| Compound | Symmetry | Functional | Remark | Result |
|---|---|---|---|---|
| Y2FeZnC | P4/mmm | r²SCAN | The state that began with all its spins parallel has moments of quite other sizes, and lies 180 meV per spin above this order in r2SCAN, which is far more than in the model. So its spins don't follow the model, and none of these values can be relied on | Curie-Weiss temperature θ$_{CW}$ 166 K |
| MnMo$_2$B$_2$ | Immm, no. 71 | r²SCAN | - | Curie-Weiss temperature θ$_{CW}$ 386 K |
| HfFeGe | I4/mmm | r²SCAN | - | Curie-Weiss temperature θ$_{CW}$ 1540 K |
| CrCu$_6$O$_8$ | Fm-3m, no. 225 | r²SCAN | - | Curie-Weiss temperature θ$_{CW}$ -150 K |
| Pt$_2$MoV | Cmmm, no. 65 | r²SCAN | - | Curie-Weiss temperature θ$_{CW}$ 16 K |
| PdCo$_2$V$_2$ | P4/mbm, no. 127 | r²SCAN | - | Curie-Weiss temperature θ$_{CW}$ 144 K; magnon bandwidth 197 meV; largest spin-wave velocity 26 km/s |
| La4Ni3O10 | I4/mmm | r²SCAN | - | Curie-Weiss temperature θ$_{CW}$ 315 K |
| AlCuTi | Cmcm, no. 63 | r²SCAN | - | Curie-Weiss temperature θ$_{CW}$ 34 K |
| NiCu$_2$S$_3$ | Imm2, no. 44 | r²SCAN | - | Curie-Weiss temperature θ$_{CW}$ 28 K |
| YbEuH$_2$I$_2$ | P4mm, no. 99 | r2SCAN+U | - | Curie-Weiss temperature θ$_{CW}$ -0.43 K |
| SrInIrO6 | P-31c | r²SCAN | - | Curie-Weiss temperature θ$_{CW}$ 99 K |
| FeWNb$_6$ | I4/mmm, no. 139 | r²SCAN | - | Curie-Weiss temperature θ$_{CW}$ 288 K |